Calculated properties

With DFT (PBE), we obtain for Ni2ZrSb (Fm-3m) a net magnetic moment of 0.00 μB per atom.
With HSE06+D3, we obtain for trigonal Si3As2I3 (P-3) a net magnetic moment of 0.00 μB per atom.
With r2SCAN meta-GGA, we obtain for rhombohedral RbLuS2 (R-3m) a net magnetic moment of 0.00 μB per atom.
With r2SCAN meta-GGA, we obtain for tetragonal Eu2PaO4Cl (P4/mmm) (remark: the magnetic order is undecided) a net magnetic moment of 1.75 μB per atom.
With r2SCAN meta-GGA, we obtain for trigonal Pb3ZnTi3Ge2O14 (P321) a net magnetic moment of 0.00 μB per atom.
With r2SCAN+rVV10, we obtain for cubic RbLaPt4 (F-43m) a net magnetic moment of 0.00 μB per atom.
Calculations on orthorhombic YPtGe2 (Immm) with DFT (PBEsol) yield a net magnetic moment of 0.00 μB per atom.
With HSE06+D3, we obtain for monoclinic CuAlS2 (copper aluminum disulfide) (Cm) a net magnetic moment of 0.00 μB per atom.
With r2SCAN meta-GGA, we obtain for K2NiF4-type Sr2CoO4 (remark: the magnetic order is undecided) a net magnetic moment of 0.31 μB per atom.
With r2SCAN+rVV10, we obtain for monoclinic Pb2OS (C2/m) a net magnetic moment of 0.00 μB per atom.
With r2SCAN+rVV10, we obtain for cubic Zr2ReNi (Fm-3m) a net magnetic moment of 0.00 μB per atom.
With DFT (PBE), we obtain for alpha-molybdenum disilicide (I4/mmm) a net magnetic moment of 0.00 μB per atom.
With HSE06+D3, we obtain for chalcopyrite zinc germanium phosphide (I-42d) a net magnetic moment of 0.00 μB per atom.
Calculations on trigonal CsRbPtGe (P3m1) with r2SCAN+rVV10 yield a net magnetic moment of 0.00 μB per atom.
With r2SCAN+rVV10, we obtain for rhombohedral BaCN2 (barium cyanamide) (R-3m) a net magnetic moment of 0.00 μB per atom.
With vdW-DF-cx, we obtain for tetragonal Tl2PtSe4 (I4/m) a net magnetic moment of 0.00 μB per atom.
With r2SCAN meta-GGA, we obtain for cubic RhPdIn2 (Fm-3m) a net magnetic moment of 0.00 μB per atom.
With DFT-LDA, we obtain for LaCuGaGe2 (I4mm) a net magnetic moment of 0.00 μB per atom.
Calculations on monoclinic RhB3S3 (Cm) with r2SCAN meta-GGA yield a net magnetic moment of 0.00 μB per atom.
With r2SCAN meta-GGA, we obtain for hexagonal TiVN2 (P63/mmc) a net magnetic moment of 0.00 μB per atom.
Calculations on GaAlWO6 (P312) with r2SCAN+rVV10 yield a net magnetic moment of 0.00 μB per atom.
Calculations on orthorhombic LiZn(CO3)(OH) (Pmn21) with r2SCAN meta-GGA yield a net magnetic moment of 0.00 μB per atom.
Calculations on monoclinic HfSiS4 (C2/m) with r2SCAN+rVV10 yield a net magnetic moment of 0.00 μB per atom.
Calculations on hexagonal BaAg5 (P6/mmm) with DFT (PBE) yield a net magnetic moment of 0.00 μB per atom.
With DFT (PBE), we obtain for Sc2Co (I4/mcm) a net magnetic moment of 0.00 μB per atom.
With r2SCAN+rVV10, we obtain for Cs2EuBr4 (I4/mmm) (remark: the magnetic order is undecided) a net magnetic moment of 1.00 μB per atom.
With r2SCAN meta-GGA, we obtain for orthorhombic Zn2GeO4 (zinc germanate) (Imma) a net magnetic moment of 0.00 μB per atom.
With r2SCAN meta-GGA, we obtain for PdP2 (C2/c) a net magnetic moment of 0.00 μB per atom.
With r2SCAN+rVV10, we obtain for trigonal Li2ZrN2 (lithium zirconium nitride) (P-3m1) a net magnetic moment of 0.00 μB per atom.
With r2SCAN+rVV10, we obtain for sulvanite Cu3NbTe4 a net magnetic moment of 0.00 μB per atom.
Calculations on tetragonal YMn2Si2 (I4/mmm) with r2SCAN meta-GGA yield a net magnetic moment of 0.00 μB per atom.
With r2SCAN meta-GGA, we obtain for CsRb3Nb4Cl24 (P2) a net magnetic moment of 0.00 μB per atom.